Simulation summary

orthorhombic PbGeS2 in Pmc2_1 (-1.5% uniaxial strain along [100], other dimensions held) was studied in optB88-vdW, where its calculated bandgap energy equals 1.05 eV.
rhombohedral YSc2InN4 in R-3m (-2.4% uniaxial strain along [0001]) was studied in HSE06, where its calculated bandgap energy equals 1.75 eV.